amorphous Hf85La15 oxide by r²SCAN with HSE06's shift (remark: a learned potential made the glass) -> calculated optical gap E_opt from Tauc extrapolation 5.546 eV, refractive index at 633 nm 2.076
melt-quenched amorphous Fe67Co18Nb8B7 by r²SCAN (remark: a learned potential made the glass; some cells are partly ordered) -> volumetric mass density 7.88 g/cc
glassy (ZnO)0.623(Al2O3)0.15(GeO2)0.18(In2O3)0.048 by r²SCAN+rVV10 (remark: a learned potential made the glass) -> Cahill–Pohl κ_min at 300 K 1.0 W/(m·K), high-temperature limit of the Cahill-Pohl minimum thermal conductivity 1.1 W/(m·K), longitudinal speed of sound 5.40 km s⁻¹, transverse sound velocity 2.75 km s⁻¹
glassy Si64N9H27 (at.%, 2.388 g/cm3) by r²SCAN+rVV10 (remark: a learned potential made the glass) -> cell pressure 6.1 GPa
amorphous Zr77Zn13Nb5Te5 oxide by r²SCAN+rVV10 (remark: a learned potential made the glass; this method failed its lab check; its conductivities tend to be low) -> κ_AF at 600 K 1.12 W/(m·K)
glassy (SiO2)0.83(K2O)0.17 by r²SCAN with HSE06's shift (remark: a learned potential made the glass) -> calculated optical gap E_opt from Tauc extrapolation 6.127 eV, refractive index at 633 nm 1.468
glassy Sb41Te59 by r²SCAN+rVV10 (remark: a learned potential made the glass) -> volumetric mass density 5.85 g/cc
amorphous W77N18Si5 by r²SCAN (remark: a learned potential made the glass; some cells are partly ordered; this method failed its lab check) -> thermal conductivity k at 300 K 4.84 W/(m·K), κ_e at 300 K 4.29 W/(m·K), phononic thermal conductivity k_ph at 300 K 0.55 W/(m·K)
glassy (Bi2O3)0.315(Ta2O5)0.298(ZrO2)0.387 by r²SCAN+rVV10 (remark: a learned potential made the glass) -> dielectric constant (electronic part) 4.89, total static dielectric constant 30.2
amorphous Sb24Ge6Se70 by r²SCAN+rVV10 (remark: a learned potential made the glass) -> mass per unit volume 4.828 g/cc, Young's modulus E 17.631 GPa, mean coordination number ⟨r⟩ 2.450, mean bond length 2.543 Å, E_form -0.125 eV/atom
glassy (TiO2)0.72(SiO2)0.28 by r²SCAN+rVV10 (remark: a learned potential made the glass) -> harmonic phonon specific heat at 500 K 0.854 J/g·K, harmonic phonon specific heat at 600 K 0.894 J/g·K
glassy (SnO2)0.718(In2O3)0.282 by r²SCAN+rVV10 (remark: a learned potential made the glass; this method failed its lab check; its conductivities tend to be low) -> thermal conductivity (Allen-Feldman, 300 K) 0.796 W/(m·K), α(300 K) 0.323 mm²/s